Computed values

1. HCHO adsorbate on Si(111) with a complete Si–H termination layer, coverage 0.87 per nm², intact: r2SCAN+rVV10 minimum nonbonded C(ads)···H(surf) distance 2.58 angstrom, maximum adsorption-induced C–O bond length change 0.002 angstrom, maximum adsorption-induced C–H bond length change 0.001 angstrom